Computed values

Ta3Hf3Ti2Si8 in Pmm2, no. 25 / GGA-PBE (remark: doubtful: the cell and its end members may not have kept one structure) / energy relative to the composition-weighted average of Ta3Ti5Si8 and Ta3Hf5Si8 in their Pmm2 forms: 6.969 meV/atom